compound  system  theory  remark  result
model ruthenium native oxide, disordered RuO2 on Ru(0001), OH density 3.8 per nm²  bis(ethylcyclopentadienyl)ruthenium adsorbed on a full inhibitor layer of acetic acid (bound by AcOH + OH* → C2H3O2* + H2O; 3.8 per nm²), 1.57 nm² supercell, gas pressure 10 Pa  transition-state theory on optB88-vdW//r2SCAN+rVV10  not checked against measurements; its electronic state is in doubt; one patch of a glass that a learned potential made; with estimated vibrations  log10 of the equilibrium fractional coverage by the intact molecule, ignoring reactions (250 °C) -2.1
bare W(110)  reaction SiH3(NSi2H6) → SiH2(NSi2H6)* + H* at a full inhibitor layer of butanethiol (bound by BuSH → C4H9S* + ½ H2; 6.1 per nm²), less one molecule per cell,, 1.48 nm² cell, gas at 10 Pa  transition-state theory on r2SCAN+rVV10  not checked against measurements; from a constrained structure, not a true saddle; other bonds change too; the reference layer relaxed to a lower form; the top may be a constrained point on the way into the layer; with estimated vibrations  log10 of the net rate per site in s⁻¹, ignoring competing reactions (150 °C) -1.0; log10 of the net rate per site in s⁻¹, ignoring competing reactions (250 °C) -0.8; log10 of the net rate per site in s⁻¹, ignoring competing reactions (350 °C) -0.7
bare TiN(100)  reaction [C4H9S]* + GaMe3 → Me* + [C4H9S]GaMe2 (GaMe3 = trimethylgallium) at a full inhibitor layer of butanethiol (bound by BuSH → C4H9S* + ½ H2; 5.6 per nm²), less one molecule per cell,, 1.78 nm² cell  optB88-vdW//r2SCAN+rVV10  not checked against measurements; from a constrained structure, not a true saddle; the products lie above the transition state; the reference layer relaxed to a lower form; the top may be a constrained point on the way into the layer  transition-state energy (relative to the separated reactants) 0.52 eV
native oxide of Co metal (wurtzite CoO(0001) model, 5.7 bridging OH groups per nm²)  reaction Mo(cht)(CO)3 → Mo(cht)(CO)2* + CO (Mo(cht)(CO)3 = tricarbonyl(cycloheptatriene)molybdenum), cell footprint 1.40 nm²  HSE06-D3(BJ)//r2SCAN+rVV10  r2SCAN+rVV10 missed its lab check on barriers; an approximate top, which may be no true saddle; includes a rearrangement of the surface; the adsorbed molecule has a nearly broken bond; the saddle may be that of another motion  activation barrier (from the adsorbed state) 1.89 eV
bare Ru(0001) slab  reaction [C6H5N]H* + Hf(NEtMe)4 → [C6H5N]Hf(NEtMe)3* + HNEtMe (Hf(NEtMe)4 = tetrakis(ethylmethylamido)hafnium) at a full inhibitor layer of aniline (bound by aniline → C6H6N* + ½ H2; 1.9 per nm²), 1.57 nm² supercell, gas pressure 10 Pa  transition-state theory on optB88-vdW//r2SCAN+rVV10  not checked against measurements; with estimated vibrations  log10 of the rate constant of desorption of the gaseous product in s⁻¹ (250 °C) 11.1
a-HfO2 (6.7 OH/nm²)  reaction HfCl4 → HfCl3* + Cl* at a full inhibitor layer of pivalic acid (bound by tBuCOOH + OH* → C5H9O2* + H2O; 3.3 per nm²), cell footprint 1.19 nm²  HSE06-D3(BJ)//r2SCAN+rVV10  not checked against measurements; a product has no bond to the surface, and might desorb; a surface atom is drawn up, over an unknown barrier; one patch of a glass that a learned potential made  reaction energy (from the separated reactants to the adsorbed products) -0.35 eV
bare Cu(111) slab  tris(dimethylamino)silane adsorbed on a full inhibitor layer of butanethiol (bound by BuSH → C4H9S* + ½ H2; 6.1 per nm²), 1.48 nm² supercell, gas pressure 10 Pa  transition-state theory on optB88-vdW//r2SCAN+rVV10  not checked against measurements; with estimated vibrations  log10 of the equilibrium fractional coverage by the intact molecule, ignoring reactions (250 °C) -9.0
SiOCH model surface of methylated a-SiO2 (2.8 Si-CH3/nm², 1.4 OH/nm²)  reaction C2H3O2* + HCl → AcOH + Cl* at a full inhibitor layer of acetic acid (bound by AcOH + OH* → C2H3O2* + H2O; 0.7 per nm²), cell footprint 1.45 nm²  rev-vdW-DF2//r2SCAN+rVV10  r2SCAN+rVV10 missed its lab check on layers' densities and losses; one patch of a glass that a learned potential made; the slab may have a lower form  reaction energy (from the separated reactants to the adsorbed products) -0.32 eV; reaction energy (from the separated reactants to the separated products) 0.02 eV; desorption energy of the gaseous product 0.34 eV
bare Mo(110) slab  reaction C6H5S* + H2 → PhSH + H* at a full inhibitor layer of benzenethiol (bound by PhSH → C6H5S* + ½ H2; 2.0 per nm²), cell footprint 1.54 nm²  r2SCAN+rVV10  this method missed its lab check on layers' densities and losses  reaction energy (from the separated reactants to the separated products) 4.03 eV
a-MoO3 surface (4.1 OH nm⁻²) representing the native oxide of molybdenum  reaction Hf(NMe2)4 → Hf(NMe2)3* + NMe2* (Hf(NMe2)4 = tetrakis(dimethylamido)hafnium) at a full inhibitor layer of 3-hexyne (bound by hexyne + H* → C6H11*; 2.7 per nm²), less one molecule per cell,, 1.46 nm² supercell, gas pressure 10 Pa  transition-state theory on HSE06-D3(BJ)//r2SCAN+rVV10  not checked against measurements; a surface atom is drawn up, over an unknown barrier; from a constrained structure, not a true saddle; one patch of a glass that a learned potential made; the product can fall back, so it assumes a further step that takes 1 s; with estimated vibrations  log10 of the net rate per site in s⁻¹, ignoring competing reactions (150 °C) -0.2; log10 of the net rate per site in s⁻¹, ignoring competing reactions (250 °C) -3.2; log10 of the net rate per site in s⁻¹, ignoring competing reactions (350 °C) -5.2
β-Si3N4(0001) with 6.0 OH and 6.0 NH per nm², carrying the product of O-H* + Ru(PhEt)(Et-chd) → O-Ru(PhEt)(Et-chd·H)*  H2 adsorbed, cell footprint 1.50 nm²  ωB97M-V//r2SCAN+rVV10  not checked against measurements; the slab has a lower form  molecular adsorption energy (negative if bound) -0.09 eV
amorphous Ta2O5 (4.7 OH nm⁻²) after the ligand exchange O-H* + RuCp2 → O-Ru(C5H5)* + CpH  reaction Ru(C5H5)* + H2 → RuH* + CpH, cell footprint 1.27 nm²  optB88-vdW//r2SCAN+rVV10  not checked against measurements; from a constrained structure, not a true saddle; one patch of a glass that a learned potential made; the reference surface relaxed to a lower form; the slab has a lower form  transition-state energy (relative to the separated reactants) 0.36 eV